Simulation summary

crystal & space group & case & method & remark & result \\
\hline
SrGeOSe2 & P212121, orthorhombic & (100) facet, 4.6 Å thick film & HISS & - & electron affinity 2.7 eV \\
BaPt3 & R-3m, rhombohedral & (11-20) facet, 6.8 Å thick film & r2SCAN+SOC & - & density of states within about 0.2 eV of the Fermi level 0.791 states/eV per atom \\
CdMn2Br6 & P-31m, trigonal & 2D sheet, 1 monolayer & HISS & - & net magnetic moment 1.1 μB/atom \\
Sn3Si3N8 & Cc & - & GW (G₀W₀@PBEsol) & - & theoretical band gap 2.6 eV \\
RuCo4Ni & Amm2 & (010) surface, 3.8 Å film & GGA-PBEsol & - & density of states within about 0.2 eV of the Fermi level 1.363 states/eV per atom; spin polarisation near the Fermi level -40.75 %; largest spin moment on one atom 1.987 μB \\
Nb3TiC2Ge2 & P3m1, trigonal & (11-20) facet, 6.3 Å thick film & HSE12s & - & density of states within about 0.2 eV of the Fermi level 0.337 states/eV per atom \\
Al4NP2As & Pmm2 & neutral P vacancy (site 1 of 2), 32-atom cell & DD-r2SCANH & doubtful: the run may have ended in a false, metastable or unconverged electronic or spin state & theoretical widest gap near the Fermi level 0.516 eV; theoretical gap between filled and empty levels 0.000 eV; net spin moment of the cell 0.500 μB; largest spin moment on one atom 0.057 μB \\
Ge2SeTe & - & 2D sheet & LDA & doubtful & electron affinity 3.7 eV \\
Fe3Co2Ni5 & P2/m, monoclinic & - & EAM (force field) & - & volume 11 Å³/atom \\
CsAsH2 & Cm, monoclinic & - & TPSSh & - & theoretical widest gap near the Fermi level 2.625 eV; theoretical gap between filled and empty levels 2.625 eV \\
V4Fe5Ga & P4/mmm, tetragonal & - & PBEsol+DMFT & - & theoretical band gap 0.0 eV \\
CaEuFe4Si4 & Cmmm & - & PET-OMat-S (machine-learned potential) & - & transverse speed of sound in a polycrystal 3.276 km/s; elastic Debye temperature 432.3 K \\
HfRu2Ge & Fm-3m, cubic & - & GGA-PBEsol & - & density of states within about 0.4 eV of the Fermi level 0.181 states/eV per atom \\
AsSeCl & P3m1, trigonal & - & r2SCAN+D3(BJ) & - & lattice constant a 3.700 Å; lattice constant c 6.040 Å; density 4.391 g/cm³; mean distance to the nearest neighbour 2.626 Å; mean spacing of the layers 6.040 Å \\
SrLa2SnO6 & P21/c, monoclinic & (001) facet, 9.0 Å thick film & HSE & - & theoretical band gap 3.4 eV \\
InMnF3 & C2/m & (100) surface, 21.6 Å film & PBEsol+DMFT & not the ground state & largest lasting moment of a d shell in the paramagnet 4.917 μB; largest instantaneous moment of a d shell 4.925 μB \\